Computed values

palmierite-type Ba3Nb2O8 [R-3m, no. 166], [0001], [1-100] shear strain component = +1.8% by PET-OMAD-S (machine-learned potential) → energy relative to the unstrained structure 0.357 meV per atom, shearing stress (τ) 0.365 GPa
AuAg [R-3m] by PBE → average DOS within approximately ±0.2 eV of the Fermi level 0.285 states/eV per atom, mean Fermi velocity ⟨v_F⟩ 13.26 10⁵ m/s
α-germanium nitride, +2% biaxial strain in (0001), no Poisson relaxation by PBEsol → CBM effective mass 0.23 mₑ
Mg6AuAg [P4/mmm, no. 123] by PET-OMat-S (machine-learned potential) → lowest optical phonon frequency at Γ (imaginary shown as negative) 54.96 cm^-1